First-principles data

HSE06 predicts that InTl2SbCl6 in R3, #146 has a theoretical smallest direct gap of 3.08 eV, a theoretical band gap in the presence of spin-orbit coupling of 2.67 eV and a theoretical minimum direct band gap with spin-orbit coupling of 2.79 eV.
r2SCAN gives Y2RuRhZn in Imm2 a C11 of 147 GPa, a C12 of 73.4 GPa, a C13 of 113 GPa, a C22 of 175 GPa, a C23 of 63.7 GPa and a C33 of 186 GPa.
r2SCAN predicts that Ag3RhSc4 in P4/mmm, #123 has a N(EF) of 0.72 per eV per atom.
r2SCAN gives Ra2PtCmO6 in Fm-3m a free-carrier plasma energy without interband screening of 1.39 eV, a lowest plasmon excitation energy of 19.66 eV, a solar absorptance αs (opaque) of 81 %, a fraction of daylight transmitted by a 10-nm-thick film of 91 % and a mean ε2 over 800–2500 nm (interband only, no Drude term) of 4.6.
r2SCAN+rVV10 gives YScSe3 in C2/m an EFG Vzz (Y) of -2.89 ×10²¹ V/m² and a (Vxx − Vyy)/Vzz at the Y site of 0.47.
r2SCAN+rVV10 gives KFrPo2 in P-6m2, #187 an average electron effective mass of 0.24 m₀.
r2SCAN gives GaCuBa2 in P2_1/m, #11 a ρλ figure of merit along the worst transport axis of 78.8 ×10⁻¹⁶ Ω m².
HSE06 gives ordered Sr1.5Ca0.5NCl in Cm, #8 a theoretical band-gap energy of 3.0 eV.
r2SCAN predicts that SnNiNb in P6_3/mmc, #194 has a N(EF) including spin-orbit coupling of 0.69 per eV per atom.
r2SCAN gives Rh2TaTi3 in P4/mmm, #123 a reflectivity (450 nm) of 49 %, a reflectivity (550 nm) of 50 %, a reflectivity (633 nm) of 53 % and a reflectivity (650 nm) of 54 %.
r2SCAN predicts that CuYCaAs2 in P6_3mc, #186 has a mean Bader effective charge QB of Ca of 1.44 e, a mean Bader effective charge QB of Y of 1.82 e, a mean Bader effective charge QB of Cu of -0.12 e and a mean Bader effective charge QB of As of -1.57 e.
HSE06 predicts that CoCaN in P4/mmm, #123 has a theoretical smallest direct gap of 0.76 eV.